Simulation summary

Crystal & System & Functional & Remark & Result \\
\hline
gaseous V(O)H3 & name: trihydridooxovanadium & binary-encounter-Bethe (BEB) theory on G0W0 levels//ωB97X-D3(BJ) & not checked against measurements & total electron-impact ionization cross section at 12 eV 0.00122 Å²; total electron-impact ionization cross section at 15 eV 0.760 Å²; total electron-impact ionization cross section at 20 eV 2.32 Å²; total electron-impact ionization cross section at 30 eV 4.30 Å²; total electron-impact ionization cross section at 50 eV 5.90 Å²; total electron-impact ionization cross section at 70 eV 6.37 Å² \\
aqueous cleavage of the Si-O bond of SiF-O at a bridgehead of the cage Si(OSiH2O)3SiH (a cluster model of SiO2) by H3PO4 & 3 additional explicit H₂O, etchant at 1 mol L⁻¹, associative reaction path & PBE0-D3(BJ)/SMD//B3LYP-D4 & this method missed its lab check; the change with temperature is unreliable & log10 of the Eyring rate per bond in s⁻¹ (80 °C, 1 mol/L of etchant) 2.0; log10 of the Eyring rate per bond in s⁻¹ (160 °C, 1 mol/L of etchant) 2.0 \\